DFT results

crystal  system  functional  remark  q_Bader(Ar) [e]  displacement of the most displaced atom of the amorphous host [Å]  strain energy stored in the glass [eV]  residual network strain energy once the penetrant is removed [eV]
Ga2O3 glass  one Ar atom, single-cell bottleneck, center-to-nearest-atom distance 2.05 Å in the pristine glass, closest approach 2.48 Å between Ar and Ga, evaluated at the transition state  r²SCAN+rVV10  a learned potential made the glass; bonds of the glass change; one of the path's saddles is unconfirmed, so the barrier may be too low; a lower path may be missing  -0.04  1.09  1.93  0.04